Computed values

- UPO4Cl in Cmcm, (001) surface, 7.0 Å film: PBEsol+U net magnetic moment μ 0.3 μ_B/atom
- MgVO3(110) slab in Cmcm, No. 63, 18.6 Å film: N12-SX net magnetic moment μ 0.2 μ_B/atom
- Fe7InC2 in Fm-3m, No. 225: LAK net magnetic moment μ 1.9 μ_B/atom
- FePd4Co4 in C2/m, No. 12: HSE06 net magnetic moment μ 1.4 μ_B/atom
- Pd5Ni in R32, (10-10) surface, 8.1 Å film: PBEsol net magnetic moment μ 0.5 μ_B/atom
- RhCo6Pt in P4/mmm, No. 123: N12 net magnetic moment μ 1.3 μ_B/atom
- Fe13Co2Ir in P4/mmm, No. 123: PBEsol net magnetic moment μ 2.2 μ_B/atom
- Ti6Al2C(111) slab in Fm-3m, No. 225, 14.1 Å film: r2SCAN net magnetic moment μ 0.5 μ_B/atom
- Cs4RuO4(001) slab in I4/m, No. 87, 5.9 Å film: r2SCAN (remark: not the ground state) net magnetic moment μ 0.2 μ_B/atom
- RbCeSe2(11-20) slab in R-3m, No. 166, 4.3 Å film: HSE06 net magnetic moment μ 0.2 μ_B/atom
- La2CoRhO6 in R-3, (11-20) surface, 5.6 Å film: r2SCAN net magnetic moment μ 0.2 μ_B/atom
- CoNi4 in R-3m, No. 166: r2SCAN net magnetic moment μ 1.0 μ_B/atom